Within PBEsol, CaAg₅AlGa (space group Cmcm) (in the unit cell of CaPd₅AlGa) is found to have a density of states N(E) averaged over approximately EF ± 0.4 eV of 0.307 states/eV per atom.

Within r²SCAN+D3(BJ), C₆H₁₂S₂ (space group P1̄) (at 1 gigapascals) is found to have a calculated band-gap energy of 2.4 eV.

AgLiWO₄ (space group C2) (C2 ordered phase) was studied in PET-OMAD-S (machine-learned potential), where its highest Γ-point phonon frequency of the simulation cell equals 884.4 1/cm and its total energy with respect to the I4̄-ordered phase equals 259.0 meV/atom.

Within r²SCAN, Ge₁₀SiC (space group Cm) (at 4 gigapascals) is found to have a density of states N(E) averaged over approximately EF ± 0.4 eV of 0.076 states/eV per atom.

Within OFR2, Co₃Al₄ (space group I4/mmm) (under biaxial strain of +1.5% in the (001) plane) is found to have a density of states N(E) averaged over approximately EF ± 0.2 eV of 0.408 states/eV per atom, a spin polarization near the Fermi level of 0.90 % and a highest spin magnetic moment among all atomic sites of 1.141 μ_B.

NaScAs₂O₇ (space group C2) (under biaxial strain of +2% in the (001) plane) was studied in r²SCAN, where its E_strain equals 3.896 meV/atom and its average in-plane stress (tensile positive) equals 2.543 GPa.

XeF₂ (space group I4/mmm) was studied in r²SCANh, where its calculated band-gap energy equals 4.5 eV.

SnC₂N₂Se₂ (space group P1̄) was studied in MS1, where its electron effective mass equals 1.25 m₀.

Experiment gives unstrained MnAl (CsCl type, Pm-3m) a = 2.98 Å. Experiment gives unstrained MnAl (τ (L1_0), P4/mmm) a density of 5.2 g/cm³. Within PBEsol, MnAl (space group Pm-3m) (+1.5% uniaxial strain along [111]) is found to have a lattice parameter a of 2.923 Å, a density of 5.449 g/cm^3, an avg. NN distance rNN of 2.521 Å, a shortest Al–neighbor distance in the first coordination shell of 2.521 Å, a maximum first-shell bond length around aluminum of 2.562 Å and a mean ε_trans of -0.331 %.

C₂₀H₁₇ClN₂O₄ (space group P1) (at 3 gigapascals) was studied in HSE06+D3(BJ) (remark: doubtful), where its hole effective mass (harmonic mean over directions) equals 2.325 m₀.

C3H5P3O8 (space group Cmc21) was studied in rVV10, where its hole effective mass (harmonic mean over directions) equals 2.600 m₀.

Within HSE06, SrPbHgO2Cl2 (space group Cm) (on the lattice of BaPbHgO2Cl2) is found to have a θD^el of 131.1 K.